DFT results

Within HSE06+D3, orthorhombic Ca$_{3}$Ti$_{2}$O$_{7}$ (Cmc2$_{1}$, orthorhombic) is found to have a net magnetic moment μ of 0.0 μB/atom.

Within r2SCAN+rVV10, hexagonal ordered GaTe$_{0.5}$Se$_{0.5}$ (P$\bar{6}$m2, hexagonal) is found to have a density of 5.25 g/cm3, a decomposition energy ΔE$_{d}$ (compound minus competing phases) of 32 meV atom⁻¹ and a cohesive energy E$_{c}$ of 3.33 eV per atom.

Within an optimally tuned hybrid with spin-orbit coupling, ZrSnO4 (Cmmm) is found to have a computed VBM–CBM gap of 4.6 eV.

Within HSE, wolframite-type ScTaO4 (P2/c) (carriers: electrons) is found to have a HSE06 conduction-band effective mass in the light-mass direction of 2.22 m_e, an effective mass m* of electrons along the axis of largest mass from the HSE06 hybrid functional of 2.53 m_e, an assured electron density-of-states effective mass (HSE06) of 2.52 m_e, a HSE06 conduction-band complexity factor of 3.3, an assured electron complexity factor (HSE06) of 1.6 and a minimum vertical separation between the two lowest conduction bands near the CBM (HSE06) of 0.01 eV.

orthorhombic Mn$_{2}$SnS$_{4}$ (Pnma, orthorhombic) was studied in r²SCAN, where its bulk modulus K equals 57 GPa.

a (111)-oriented m-zirconia surface was studied in r2SCAN+rVV10, where its E$_{surf}$ equals 1.6 J/m2. When ZrO2 (monoclinic, P21/c) is measured, the mean surface energy is 3.4 J/m² (surface enthalpy, anhydrous surface, averaged over facets, calorimetry on nanoparticles).

Within r²SCAN, the (110) surface of OsSe2 (Pa-3) is found to have an E$_{surf}$ of 1.5 J/m2.

trigonal As$_{2}$Te (P$\bar{3}$m1, trigonal) was studied in r2SCAN+D4, where its net magnetic moment μ equals 0.0 μB/atom.